GaCo₂Fe (Fm3̄m), +1.5% uniaxial strain along [111], other dimensions held by SCAN+rVV10 → mean density of states in a window of roughly ±0.2 eV centred on EF 0.352 states/eV per atom, mean Fermi velocity ⟨vF⟩ 5.215 10⁵ m/s, spin polarisation of the electronic states near the Fermi level 10.51 %, maximum site-projected spin moment 2.889 μB, E_strained − E_unstrained 3.016 meV atom⁻¹, uniaxial stress σ (positive in tension) 5.832 GPa
Ti₂HfScO₄ (P2/m) by HSEsol → mean density of states in a window of roughly ±0.2 eV centred on EF 0.405 states/eV per atom